## bare β-Si3N4(0001), surface N atom (bonded to 2 Si, and to Al of the adsorbate; 0.2 Å below the adsorbate-free surface's top heavy atom; N-Si 1.65 to 1.72 Å, N-adsorbate Al 2.21 Å) beside the adsorbed product of the step AlMe2(OiPr) → AlMe(OiPr)* + Me*, coverage 0.67 per nm²
HSE06 ΔSCF on r2SCAN+rVV10 geometries results
remark: its lab check passed, but had no case like this; the surface is metastable, as it has a lower form; the product may have lower forms
N 1s core-level binding energy (CLBE, from the surface's pre-adsorption vacuum level, aligned to one measured peak): 402.82 eV
nitrogen 1s core-electron binding energy shift (ΔCEBE) from the same level in the substrate: 0.16 eV

## hydroxylated monoclinic HfO2(-111), with 2.3 terminal OH and 2.3 bridging OH per nm², N atom (in C4H12GaN2; bonded to 2 C and Ga, and to Hf of the surface; one of 2 alike) of the adsorbed product of the step O-H* + Ga(NMe2)3 → O-Ga(NMe2)2* + HNMe2, coverage 0.76 per nm²
PBEsol ΔSCF on r2SCAN+rVV10 geometries results
remark: its lab check passed, but had no case like this; the product may have lower forms
N 1s core-level binding energy (CLBE, from the surface's pre-adsorption vacuum level, aligned to one measured peak): 403.72 eV